DFT-PBE run on Hf3ZrN2 in Imma finished: formation energy = -1.21 eV atom⁻¹
MACE-MPA-0 (machine-learned potential) run on tetragonal MgLa₂TiO₆ in P4/mmm finished: formation energy = -3.32 eV atom⁻¹